{"formula": "Ba5Bi3O", "sg": "#140", "xc": "r²SCAN", "magnetization M [μ_B/atom]": 0.00}
{"formula": "TaRhGa", "sg": "#194", "xc": "r²SCAN", "magnetization M [μ_B/atom]": 0.00}
{"formula": "half-Heusler lithium zinc nitride", "xc": "r²SCAN+rVV10", "magnetization M [μ_B/atom]": 0.00}
{"formula": "Ag3CuIr4(SO4)8", "sg": "#12", "xc": "HSE06", "magnetization M [μ_B/atom]": 0.00}
{"formula": "AuScS2", "sg": "#166", "xc": "HSE06", "magnetization M [μ_B/atom]": 0.00}
{"formula": "LiGe3AsTe5", "sg": "#8", "xc": "r²SCAN+rVV10", "magnetization M [μ_B/atom]": 0.00}
{"formula": "Cs2Zr(BO3)2", "sg": "#166", "xc": "r²SCAN+rVV10", "magnetization M [μ_B/atom]": 0.00}
{"formula": "Pd5CdP", "sg": "#123", "xc": "r²SCAN", "magnetization M [μ_B/atom]": 0.00}